Calculated properties

Q: What does PBEsol on rescaled r2SCAN geometries give for an interstitial hydrogen atom (H(i)) in V2N (space group P-31m) (preferred site, H chemical potential from H2(g)) (remark: not checked against measurements)?
A: The solution energy (without zero-point energy) is -0.28 eV and the solution energy (with zero-point energy from r2SCAN) is -0.24 eV.

Q: What does HSE06 on r2SCAN+rVV10 geometries give for wurtzite-structure Al0.75Sc0.25N with 8.33% of its cation sites occupied by Ga (zero external stress, single Al32Sc12Ga4N48 SQS cell, lowest-lying free (unconstrained) switching path found, 48-f.u. cell)?
A: The calculated band gap (at the transition state) is 4.03 eV.

Q: What does scalar-relativistic r2SCAN give for an isolated pair of neutral H and Al atoms (lowest electronic state found, the interaction energy over the bare nuclei's repulsion) (remark: not checked against measurements)?
A: The screening function (0.25 Å apart) is 0.289, the screening function (0.3 Å apart) is 0.239, the screening function (0.35 Å apart) is 0.203, the screening function (0.4 Å apart) is 0.176, the screening function (0.45 Å apart) is 0.155 and the screening function (0.5 Å apart) is 0.137.

Q: What does r2SCAN-D4//ωB97X-D3(BJ) give for the gas-phase dissociative ionization e⁻ + CF3OCH3 → CF3O⁺ (much stretched) + CH3 + 2 e⁻ (parent molecule: methyl trifluoromethyl ether) (remark: DFT may falsely share the charge between the ion's pieces)?
A: The thermochemical threshold energy at 0 K is 16.49 eV.